Q: What does rev-vdW-DF2//r2SCAN+rVV10 give for the reaction MoCl5 → MoCl4* + Cl* at a full inhibitor layer of octylphosphonic acid (bound by OctPO3H2 → PC8H18O3* + ½ H2; 5.0 per nm²), less one molecule per cell, on bare TiN(100) (1.78 nm² cell) (remark: not checked against measurements; an unconfirmed saddle; the adsorbed precursor is ionized, so this holds only at about one per cell)?
A: The reaction barrier from the adsorbed state is 0.70 eV.

Task: estimate the r2SCAN+rVV10 result for the reaction Si3H8 → SiH(SiH3)2* + H* on amorphous HfO2 surface bearing 6.7 OH groups per nm² (1.19 nm² cell) (remark: this method missed its lab check on barriers; one patch of a glass that a learned potential made).
Answer: reaction barrier from the adsorbed state 1.08 eV and TS energy relative to separated reactants 0.31 eV